Calculated properties

ordered Mg0.5Cd0.5Se [P-4m2], gap: HSE06, wavelength: 589, thickness: 500
functional: r²SCAN with independent particles and HSE06's gap, at 589 nm
index of refraction at λ = 589 nm (if hν is below the direct bandgap): 2.42
refractive-index anisotropy Δn at 589 nm (when below the direct energy gap): 0.008

potassium lanthanum sulfide [R-3m], gap: HSE06, wavelength: 589, thickness: 500
functional: r²SCAN with independent particles and HSE06's gap, at 589 nm
index of refraction at λ = 589 nm (if hν is below the direct bandgap): 2.21
refractive-index anisotropy Δn at 589 nm (when below the direct energy gap): 0.142

Al2BaSe4 [Cccm], gap: HSE06, wavelength: 589, thickness: 500
functional: r²SCAN with independent particles and HSE06's gap, at 589 nm
index of refraction at λ = 589 nm (if hν is below the direct bandgap): 2.28
refractive-index anisotropy Δn at 589 nm (when below the direct energy gap): 0.080

cesium tetrafluoromanganate(II) [I4/mmm], gap: HSE06, wavelength: 589, thickness: 500
functional: r²SCAN+U with independent particles and HSE06's gap, at 589 nm
index of refraction at λ = 589 nm (if hν is below the direct bandgap): 1.56
refractive-index anisotropy Δn at 589 nm (when below the direct energy gap): 0.001

Nb8CuLi23O32 [Cm], gap: HSE06, wavelength: 589, thickness: 500
functional: r²SCAN with independent particles and HSE06's gap, at 589 nm
index of refraction at λ = 589 nm (if hν is below the direct bandgap): 2.02
refractive-index anisotropy Δn at 589 nm (when below the direct energy gap): 0.051

pyrophanite (manganese titanate), gap: HSE06, wavelength: 589, thickness: 500
functional: r²SCAN+U with independent particles and HSE06's gap, at 589 nm
index of refraction at λ = 589 nm (if hν is below the direct bandgap): 2.35
refractive-index anisotropy Δn at 589 nm (when below the direct energy gap): 0.125

SnIn2ZnO6 [Ibca], gap: HSE06, wavelength: 589, thickness: 500
functional: r²SCAN with independent particles and HSE06's gap, at 589 nm
index of refraction at λ = 589 nm (if hν is below the direct bandgap): 2.01
refractive-index anisotropy Δn at 589 nm (when below the direct energy gap): 0.005

double perovskite lanthanum magnesium titanate, gap: HSE06, wavelength: 589, thickness: 500
functional: r²SCAN+U with independent particles and HSE06's gap, at 589 nm
index of refraction at λ = 589 nm (if hν is below the direct bandgap): 2.16
refractive-index anisotropy Δn at 589 nm (when below the direct energy gap): 0.028